Computed values

* Al2CuIr in Cmme: GGA-PBE DOS near EF (about ±0.4 eV) 0.081 states/eV per atom
* MgCu in P4mm, neutral Cu vacancy (14-fold site), 24-atom cell: r²SCAN DOS near EF (about ±0.4 eV) 0.322 states/eV per atom